Calculated properties

1. interstitial N near the interface of SiO2 on Si3N4, 1.1 Å into the amorphous SiO2 from interface 2, bonded to 1 N + 1 Si at charge +1, bonded to 3 Si at charge -3, Fermi level at the VBM of amorphous Si3N4, against N2 molecules: r²SCAN (remark: one site in one model; includes a wider rearrangement of the stack; the defect moves or rebonds away from this site; not converged with the cell's size; not checked against measurements) formation energy of the -2 charge state 5.69 eV
2. near-interface H interstitial in HfO2/Ge(001), 0.4 Å into the Ge from interface 2, the lower (001) face of Ge against HfO2, bonded to 1 O at charge +1, bonded to 1 O at charge -1, Fermi level at the VBM of Ge, against H2 molecules: r²SCAN (remark: one site in one model; its depth differs with its charge; not checked against measurements) formation energy of the +1 charge state -0.83 eV
3. NH2NH adsorbed on Ir(100): r2SCAN+rVV10//rev-vdW-DF2 (remark: the same calculation in rev-vdW-DF2 missed its lab check) energy of formation from NH3(g) and H2(g) 0.13 eV
4. a Si vacancy near the interface of HfO2/SiO2 on Si(110), 0.6 Å into the Si from interface 4, the lower (110) face of Si against SiO2, at a site bonded to 1 O + 3 Si, Fermi level at the VBM of Si, against Si: HSE (remark: one site in one model; the defect moves or rebonds away from this site; includes a wider rearrangement of the stack; not checked against measurements) formation energy of the 0 charge state 2.62 eV
5. Cu(P(CH3)3)Cp adsorbed on Al-terminated θ-CuAl2(001) precovered with 3.3 (Cp) per nm², cell cross-section 1.83 nm^2: r2SCAN+rVV10//rev-vdW-DF2 (remark: the same calculation in rev-vdW-DF2 missed its lab check on clean surfaces; the search may have missed a lower arrangement of the layer) formation energy (against Cu(P(CH3)3)Cp(g)) -0.71 eV
6. CH2CH2I on I-precovered Ru(0001) (4.9 I/nm²), cell cross-section 1.02 nm^2: optB88-vdW//rev-vdW-DF2 (remark: the same calculation in rev-vdW-DF2 missed its lab check on clean surfaces; an adsorbed state may be short-lived) ΔEf (vs. CH4(g), HI(g), H2(g)) 1.33 eV
7. HCO on (CH3)3CN/Mo(110) at a precoverage of 2.9 (CH3)3CN/nm², cell cross-section 1.75 nm^2: optB88-vdW//rev-vdW-DF2 (remark: the same calculation in rev-vdW-DF2 missed its lab check on clean surfaces) ΔEf (vs. CH4(g), H2O(g), H2(g)) 0.49 eV
8. cyclo[CCH2CH2CHCHCH2CH2CH] adsorbed on Rh(100): RPBE//rev-vdW-DF2 (remark: the same calculation in rev-vdW-DF2 missed its lab check) energy of formation from CH4(g) and H2(g) 9.19 eV
9. CH surface species on ScSi(010) with Sc and Si in the topmost layer (axis lengths c < a < b): r2SCAN+rVV10//rev-vdW-DF2 (remark: the same calculation in rev-vdW-DF2 missed its lab check) energy of formation from CH4(g) and H2(g) 1.43 eV
10. near-interface O interstitial in Si4O5N2/Si(001), 2.7 Å into the amorphous Si4O5N2 from interface 1, bonded to 1 N + 1 Si at charge 0, bonded to 2 Si at charge -2, Fermi level at the VBM of Si, against O2 molecules: r²SCAN (remark: one site in one model; not converged with the cell's size; not checked against measurements) formation energy of the -1 charge state 0.05 eV
11. Ga on Si's site near the interface of Si3N4 on the polar faces of Al0.25Ga0.75N, 0.8 Å into the amorphous Si3N4 from interface 2, the N face, (000-1), of Al0.25Ga0.75N against Si3N4, at a site bonded to 4 N, Fermi level at the VBM of Al0.25Ga0.75N, against α-Ga and Si: r²SCAN (remark: one site in one model; not checked against measurements) formation energy of the -1 charge state 3.89 eV
12. adsorbed SiCl2SiCl3 on Si-terminated Mo5Si3(110): r2SCAN+rVV10//rev-vdW-DF2 (remark: the same calculation in rev-vdW-DF2 missed its lab check) ΔEf (vs. HCl(g), SiH4(g), H2(g)) -5.84 eV
13. interstitial O near the interface of amorphous Al2O3 on amorphous In3GaZn2O8, 2.2 Å into the amorphous Al2O3 from interface 1, bonded to 1 Al + 1 In + 1 O at charge +2, bonded to 2 Al + 1 In at charge -2, Fermi level at the VBM of amorphous In3GaZn2O8, against O2 molecules: r²SCAN (remark: one site in one model; not checked against measurements) formation energy of the +1 charge state 0.78 eV, formation energy of the 0 charge state 1.06 eV
14. Al(CH2CHCH2)(N(CH3)2)/Ni2Al3(10-11) (Al-terminated): RPBE//rev-vdW-DF2 (remark: the same calculation in rev-vdW-DF2 missed its lab check) formation energy w.r.t. Al(s) + CH4(g) + NH3(g) + H2(g) 4.25 eV
15. atomic Ru adsorbed on Ru/Si-terminated CsCl-type RuSi(110) precovered with 12.3 Si per nm², 0.97 nm² cell: RPBE//rev-vdW-DF2 (remark: the same calculation in rev-vdW-DF2 missed its lab check on clean surfaces; the surface itself rearranges) formation energy relative to Ru(s) -0.43 eV, coverage-induced change in adsorption energy from the clean surface (positive if weaker) -2.06 eV
16. carbon interstitial (C_i) in the vicinity of the Si(001)–SiO2 interface (structural model 2), 1.3 Å into the Si from interface 1, bonded to 3 Si at charge +1, bonded to 3 Si at charge -2, Fermi level at the VBM of Si, against graphite: HISS (remark: one site in one model; includes a wider rearrangement of the stack; the defect moves or rebonds away from this site; not checked against measurements) formation energy of the +1 charge state 2.10 eV